Compound	Space group	System	Method	Remark	Result
trigonal HfPtS2Se2	P3m1	-	rVV10	-	calculated direct gap Eg,dir 1.044 eV
tetragonal MoPt4	I4/m	-1% (001) biaxial strain	DFT-HSE06	-	frequency of the lowest Γ-point optical mode (negative values denote imaginary frequencies) 118.1 cm-1
rhombohedral BaIrNiCu	R3m	+0.8% (0001) biaxial strain	mBEEF	doubtful	mean Fermi velocity ⟨vF⟩ 2.579 10⁵ m/s
rhombohedral ordered Sn0.25Si0.75	R3m	-	GFN1-xTB (tight binding)	-	mean atomic volume 24.4 Å3/atom
hexagonal Ta2SiC	P6_3/mmc	-	DFT-PBEsol	-	c33 364.2 GPa; c44 215.7 GPa; ν_VRH 0.276; polycrystalline longitudinal sound velocity 5.729 km/s; polycrystalline transverse sound velocity 3.187 km/s; θD from the mean sound velocity 443.5 K
tetragonal ordered In0.4Al0.6P	I-4m2	-	DFT-r2SCAN	-	c13 62.02 GPa; c33 118.9 GPa; c44 56.71 GPa; ν_VRH 0.273; Vickers hardness (empirical model) 6.631 GPa; polycrystalline longitudinal sound velocity 6.381 km/s
V2WMo2	R-3m	-	DFT-PBEsol	-	mean atomic volume 14.4 Å3/atom
hexagonal TiPtGe	P6_3mc	-	DFT-r2SCAN	-	ρ_calc 10.74 g cm⁻³; mean nearest-neighbour distance 2.554 Å; a-axis length 4.191 Å; lattice constant c 6.417 Å; mean bond length between the Ti site and its 14 nearest neighbours 2.964 Å
TiRh4Zn2Ge	P4/mmm	-	PBEsol+DMFT	-	calculated energy gap 0.00 eV
triclinic Hg6S2TeSe3	P1	-	DFT-PBEsol	-	Hill shear modulus 14.45 GPa; isotropic Young's modulus in the Voigt–Reuss–Hill (VRH) scheme 39.66 GPa; maximum zone-centre phonon frequency ω_max of the modelled cell 256.0 cm-1; formation energy referenced to the Cc phases of Hg3SSe2 and Hg3STe2 3.339 meV/atom; ν_VRH 0.373; polycrystalline longitudinal sound velocity 2.997 km/s
LaNiO2	P4/mmm	-0.8% biaxial strain in the (001) plane	DFT (LDA)	-	D(E) averaged from about 0.2 eV below to about 0.2 eV above EF 0.310 states/eV per atom; mean Fermi velocity ⟨vF⟩ 4.964 10⁵ m/s; maximum site-projected spin moment 0.000 μB
orthorhombic LaMn2Ge2N	Cmmm	-1% (001) biaxial strain	DFT-PBEsol	-	D(E) averaged from about 0.4 eV below to about 0.4 eV above EF 0.691 states/eV per atom; maximum zone-centre phonon frequency ω_max of the modelled cell 576.1 cm-1; maximum site-projected spin moment 1.979 μB; E(ε) − E(0) 2.495 meV/atom; average in-plane stress (tensile positive) -2.750 GPa
rhombohedral Pb3Sn2S2Se3	R3m	-1% (11-20) biaxial strain	DFT-r2SCAN	-	lattice constant c 52.30 Å; ρ_calc 7.066 g cm⁻³; mean nearest-neighbour distance 2.965 Å; minimum first-shell distance around Se 2.987 Å; longest Se bond length in the first coordination shell 3.084 Å; out-of-plane strain normal to (11-20) 0.297 %
trigonal MoPtTe4	P-3m1	-	r²SCAN+rVV10	-	mean atomic volume 26.5 Å3/atom
orthorhombic SnHfSi2O8	Cmmm	lattice fixed to that of SnGeSi2O8	HSE06+BSE	-	electron–hole binding energy of the lowest direct excitonic state 0.462 eV; real part of the complex refractive index at 589 nm with excitonic effects 1.959
rhombohedral Ta5W2	R-3m	-	DFT (LDA)	-	calculated energy gap 0.00 eV
In2AlGaS6	P1	-	DD-PBE0	-	calculated direct gap Eg,dir 2.963 eV
monoclinic MgLa2SiO6	C2/m	lattice fixed to that of MgLa2TiO6	DFT-PBEsol	-	total (electronic + ionic) dielectric constant 35.6
hexagonal ordered Ba0.75Ca0.25	P-6m2	-	DFT-r2SCAN	-	ρ × λ parallel to the c axis 31.58 10⁻¹⁶ Ω m²
orthorhombic Nb2WCN2	Amm2	shear strain of +4.5% between the [010] and [001] directions	r²SCAN+SOC	-	calculated energy gap 0.00 eV
tetragonal ordered Mg0.8Zn0.2O	I4/m	-	DFT-PBEsol	-	mean atomic volume 9.4 Å3/atom
monoclinic ordered SnMnS1.5Te0.5	Pm	-	DFT-HSE06	-	heat of formation -0.62 eV atom⁻¹
RbAsS2	Cc	-	DFT-PBEsol	-	mean atomic volume 31.4 Å3/atom
tetragonal TaVTi4Ga2	I4/mmm	-2% (001) biaxial strain	r²SCAN+SOC	-	D(E) averaged from about 0.2 eV below to about 0.2 eV above EF 0.927 states/eV per atom; maximum site-projected spin moment 1.834 μB; largest absolute orbital contribution to an atom's magnetic moment 0.017 μB